Calculated properties

[r²SCAN] monoclinic Zn2P3Cl (C2/c): Zn 3d orbital occupancy per atom = 10, normalized first moment of the occupied Zn 3d projected density of states about the VBM = -6.67 eV, P 3p orbital occupancy per atom = 3.8, normalized first moment of the occupied P 3p projected density of states about the VBM = -3.45 eV, Cl 3p orbital occupancy per atom = 5.7, normalized first moment of the occupied Cl 3p projected density of states about the VBM = -3.33 eV
[r²SCAN shifted to the HSE06 gap] rhombohedral TlPr(SO4)2 (R-3): refractive index perpendicular to the c axis at 589 nm = 1.72, n (E ∥ c, λ = 589 nm) = 1.73
[r²SCAN] monoclinic NaGd2TaO6 (P21/c): average Bader volume of Na = 7.4 Å³, average Bader volume of Gd = 14.7 Å³, average Bader volume of Ta = 8.8 Å³, average Bader volume of O = 14.0 Å³
[r²SCAN] orthorhombic Sc4Ni3Si (Pmm2): mean Bader charge on scandium atoms = 1.49 e, mean Bader charge on nickel atoms = -1.50 e, mean Bader charge on silicon atoms = -1.49 e
[r²SCAN] monoclinic Nb2S (C2/m): ΔH_f = -0.78 eV per atom
[HSE] Sr4MnF10 (I4/m): computed band gap E_g = 6.64 eV
[r²SCAN+rVV10] orthorhombic La2AlSe (Cmcm): Se 4p orbital occupancy per atom = 4.5, barycentre of the filled part of the Se 4p band referenced to the Fermi energy = -4.21 eV
[r²SCAN+rVV10] monoclinic Rb2SrPbCl6 (P21/c): Rb 4p orbital occupancy per atom = 6.0, normalized first moment of the occupied Rb 4p projected density of states about the VBM = -8.92 eV, Pb 6s orbital occupancy per atom = 2.0, normalized first moment of the occupied Pb 6s projected density of states about the VBM = -5.57 eV, Pb 6p orbital occupancy per atom = 1.2, Cl 3p orbital occupancy per atom = 5.7